DFT results

Mn substituting for Ru in TiSi2-type Al2Ru (25% Mn) was studied in DFT-HSE06 (remark: doubtful: the moment doesn't fit the electron count, so bands are partly filled on this k-mesh), where its calculated gap between filled and empty levels equals 0.000 eV, its net spin moment of the cell equals 1.333 μB and its largest spin moment on one atom equals 3.139 μB.
A neutral As vacancy in AsBa2BiHg in Cc, #9 (30-atom cell) was studied in TM, where its calculated gap between filled and empty levels equals 0.000 eV.
Ta substituting for Ru in B20 ruthenium monosilicide (1 in 16) was studied in EV93, where its calculated gap between filled and empty levels equals 0.000 eV.
Within DFT-HSE06, Co substituting for Se in β-indium monoselenide (25% Co) is found to have a calculated gap between filled and empty levels of 0.000 eV.
As substituting for S (site 2 of 2) in Cd2S3SeZn2 in Fmm2, #42 (1 in 12) was studied in DFT-HSE06, where its calculated gap between filled and empty levels equals 0.863 eV, its net spin moment of the cell equals 1 μB and its largest spin moment on one atom equals 0.339 μB.
A neutral In-on-P antisite defect (site 1 of 5) in As3In8P5 in P3m1, #156 (48-atom cell) was studied in DFT-HSE06 (remark: doubtful: the moment doesn't fit the electron count, so bands are partly filled on this k-mesh), where its calculated gap between filled and empty levels equals 0.000 eV, its net spin moment of the cell equals 1 μB and its largest spin moment on one atom equals 0.134 μB.
Zn substituting for vanadium in palmierite-type strontium orthovanadate (1 in 4) was studied in SCAN+rVV10 (remark: doubtful: the cell's symmetry or starting geometry may have kept it from a lower structure), where its calculated gap between filled and empty levels equals 0.000 eV.
Within DD-PBE0, a neutral Ga vacancy in F5GaTi in C2/c, #15 (28-atom cell) is found to have a calculated gap between filled and empty levels of 3.420 eV, a net spin moment of the cell of 1 μB and a largest spin moment on one atom of 0.235 μB.
CdK4MgSn2 in P-6m2, #187 was studied in HSE12s, where its calculated gap between filled and empty levels equals 0.000 eV.
Ge substituting for S in orthorhombic AgCNS in Pnnm (1 in 8) was studied in PBEsol+D3 (remark: doubtful), where its calculated gap between filled and empty levels equals 0.079 eV.
Se substituting for As (site 4 of 5) in As5Ga4In in Cm, #8 (1 in 15) was studied in DFT-PBEsol, where its calculated gap between filled and empty levels equals 0.000 eV.
Within DD-r2SCANH, Mo substituting for Ti in ordered inverse spinel zinc orthotitanate (1 in 4) is found to have a calculated gap between filled and empty levels of 2.385 eV, a net spin moment of the cell of 2 μB and a largest spin moment on one atom of 1.680 μB.